| formula | case | method | remark | transition-state energy (relative to the separated reactants) [eV] | activation barrier (from the adsorbed state) [eV] | reaction energy (from the separated reactants to the adsorbed products) [eV] | reaction energy (from the separated reactants to the separated products) [eV] |
|---|---|---|---|---|---|---|---|
| methylated amorphous SiO2 with 2.8 Si-CH3/nm² and 1.4 OH/nm² (model of SiOCH) | reaction O-H* + MoO2Cl2 → O-MoO2Cl* + HCl at a full inhibitor layer of acetylacetone (enol) (bound by Hacac + OH* → C5H7O2* + H2O; 0.7 per nm²), slab cell with a surface area of 1.45 nm² | optB88-vdW//r²SCAN+rVV10 | not checked against measurements; one patch of a glass that a learned potential made; the slab may have a lower form | 1.27 | 1.89 | 0.18 | 0.68 |